DFT results

The reaction O-H* + Co(iPr-amd)2 → O-Co(iPr-amd)* + HiPr-amd (Co(iPr-amd)2 = bis(N,N'-diisopropylacetamidinato)cobalt) on amorphous SiO2 film surface with an areal OH density of 4.1/nm² (1.45 nm² cell) was studied in HSE06-D3(BJ)//r2SCAN+rVV10 (remark: r2SCAN+rVV10 missed its lab check on barriers; from a constrained structure, not a true saddle; one patch of a glass that a learned potential made; the slab has a lower form), where its energy barrier with respect to the adsorbed state equals 0.54 eV and its apparent barrier (transition state vs. separated reactants) equals -0.98 eV.

The reaction C2F3O2* → CF3* + CO2 at a full inhibitor layer of CF3COOH (bound by CF3COOH → C2O2F3* + ½ H2; 5.6 per nm²) on bare TiN(100) (1.78 nm² cell) was studied in rev-vdW-DF2//r2SCAN+rVV10 (remark: r2SCAN+rVV10 missed its lab check on layers' densities and losses; a higher saddle may lie on the way), where its reaction barrier equals 2.97 eV.

The reaction Ru(chd)(CO)3 → C9H7O3Ru* + H* (by C-H scission, on the surface's metal atoms; Ru(chd)(CO)3 = tricarbonyl(1,3-cyclohexadiene)ruthenium) on bare c-TaN(100) (distorted) (1.54 nm² cell) was studied in r2SCAN+rVV10 (remark: this method missed its lab check on barriers; a structure isn't fully relaxed; other bonds change too; the ideal slab's distortion is peculiar to this cell), where its energy barrier with respect to the adsorbed state equals 1.38 eV and its apparent barrier (transition state vs. separated reactants) equals -1.90 eV.

The reaction O-H* + HfCl4 → O-HfCl3* + HCl on aminated monoclinic HfO2(001) with 3.8 × 10¹⁴ cm⁻² bridging NH2 and 3.8 × 10¹⁴ cm⁻² bridging OH (1.06 nm² cell) was studied in HSE06-D3(BJ)//r2SCAN+rVV10 (remark: r2SCAN+rVV10 missed its lab check on barriers; the slab has a lower form), where its energy barrier with respect to the adsorbed state equals 1.18 eV and its apparent barrier (transition state vs. separated reactants) equals -1.47 eV.

The reaction N-H* + RuO4 → N-RuO3(OH)* on β-Si3N4(0001) slab with surface densities of 6.0 nm⁻² for Cl and 6.0 nm⁻² for NH (1.50 nm² cell) was studied in rev-vdW-DF2//r2SCAN+rVV10 (remark: r2SCAN+rVV10 missed its lab check on barriers), where its energy barrier with respect to the adsorbed state equals 2.99 eV and its apparent barrier (transition state vs. separated reactants) equals 2.77 eV.

The reaction MoCl5 → MoCl5* (in which the surface's Si-Si bond parts) on (110)-oriented silicon terminated with one hydrogen per topmost surface atom (1.25 nm² cell) was studied in optB88-vdW//r2SCAN+rVV10 (remark: r2SCAN+rVV10 missed its lab check on barriers), where its energy barrier with respect to the adsorbed state equals 0.68 eV and its apparent barrier (transition state vs. separated reactants) equals 0.04 eV.

The reaction MoO2Br2 → MoO2Br* + Br* on disordered RuO2 layer on Ru(0001), with 3.8 OH per nm² (a model of ruthenium's native oxide) (1.57 nm² cell) was studied in RPBE//r2SCAN+rVV10 (remark: r2SCAN+rVV10 missed its lab check on barriers; includes a change of the surface's moments; its electronic state is in doubt; one patch of a glass that a learned potential made; the adsorbed molecule has a nearly broken bond; the saddle may be that of another motion), where its energy barrier with respect to the adsorbed state equals 0.84 eV.

The reaction C8H20NSi* + H2O → SiMe2(nBu)(NMe2) + OH* at a full inhibitor layer of butyl(dimethylamino)dimethylsilane (bound by SiMe2(nBu)(NMe2) → SiC8H20N* + ½ H2; 1.3 per nm²) on clean Cu(111) surface (1.48 nm² cell) was studied in rev-vdW-DF2//r2SCAN+rVV10 (remark: r2SCAN+rVV10 missed its lab check on layers' densities and losses), where its energy barrier with respect to the adsorbed state equals 1.20 eV, its apparent barrier (transition state vs. separated reactants) equals 0.83 eV, its ΔE_r for forming the adsorbed products from the non-interacting reactants equals -0.62 eV, its reaction energy to the fully separated products, referenced to the separated reactants equals 0.38 eV and its E_des of the gaseous product equals 1.00 eV.

The reaction C8H20NSi* + H2O → SiMe2(nBu)(NMe2) + OH* at a full inhibitor layer of butyl(dimethylamino)dimethylsilane (bound by SiMe2(nBu)(NMe2) → SiC8H20N* + ½ H2; 2.0 per nm²) on clean W(110) surface (1.48 nm² cell) was studied in RPBE//r2SCAN+rVV10 (remark: r2SCAN+rVV10 missed its lab check on layers' densities and losses; a higher saddle may lie on the way), where its energy barrier with respect to the adsorbed state equals 0.79 eV and its apparent barrier (transition state vs. separated reactants) equals 1.30 eV.

Within RPBE//r2SCAN+rVV10, the reaction HfCp2Me2 → Hf(C5H5)2Me* + Me* (HfCp2Me2 = bis(cyclopentadienyl)dimethylhafnium) on clean Co(0001) surface (0.84 nm² cell) (remark: r2SCAN+rVV10 missed its lab check on barriers; an approximate top, which may be no true saddle; crowded by its periodic images) is found to have an energy barrier with respect to the adsorbed state of 1.11 eV and an apparent barrier (transition state vs. separated reactants) of 1.63 eV.

Within r2SCAN+rVV10, the reaction MoF5* + H2 → MoHF4* + HF on Cu2O(100) with 5.6 bridging OH per nm² (a model of copper's native oxide), carrying the product of O-H* + MoF6 → O-MoF5* + HF (1.43 nm² cell) (remark: not checked against measurements; a lower path may exist; a spin crossing wasn't calculated; the precursor's own reaction is doubtful; the saddle covers only part of the step) is found to have an energy barrier with respect to the adsorbed state of 1.14 eV and an apparent barrier (transition state vs. separated reactants) of 1.08 eV.

The reaction Ru(CO)3(tmm·H)* + H2 → RuH(CO)3(tmm·H)* + H* (with that H on an atom that held the fragment) on amorphous WO3 with 4.1 OH per nm² (a model of tungsten's native oxide), carrying the product of O-H* + Ru(tmm)(CO)3 → O-Ru(CO)3(tmm·H)* (1.46 nm² cell) was studied in r2SCAN+rVV10 (remark: not checked against measurements; one patch of a glass that a learned potential made), where its energy barrier with respect to the adsorbed state equals 1.21 eV and its apparent barrier (transition state vs. separated reactants) equals 1.13 eV.

The reaction Ge-H* + MoF6 → Ge-F* + MoHF5 on Si0.5Ge0.5(100)-(2×1), with one H on each dimer atom (1.22 nm² cell) was studied in r2SCAN+rVV10 (remark: this method missed its lab check on barriers; a higher saddle may lie on the way; an electron probably moves on adsorption; one random arrangement of the alloy; the path was followed in a higher electronic state), where its energy barrier with respect to the adsorbed state equals 0.96 eV.